Computed values

We ran HSE06-D3(BJ)//r²SCAN+rVV10 on a neutral Ge atom on Si's site in clean Si(001)-2×1, with its top two layers of Ge (2.36 nm² cell) (remark: r2SCAN+rVV10 missed its lab check) and found that its segregation energy from the ninth atomic layer to the third atomic layer (between the dimer rows) (negative if favourable) is -0.03 eV, its segregation energy from the ninth atomic layer to the third atomic layer (under a dimer row) (negative if favourable) is 0.00 eV, its segregation energy from the ninth atomic layer to the fourth atomic layer (between the dimer rows) (negative if favourable) is -0.02 eV, its segregation energy from the ninth atomic layer to the fourth atomic layer (under a dimer row) (negative if favourable) is 0.03 eV and its segregation energy from the ninth atomic layer to the sixth atomic layer (negative if favourable) is 0.00 eV.